Calculated properties

formula; symmetry; case; functional; remark; spin polarization around the Fermi energy [%]
rhombohedral Al5CoCu(11-20) surface; R3m; 4.2-Å-thick slab; GGA-PBEsol; doubtful; -34.55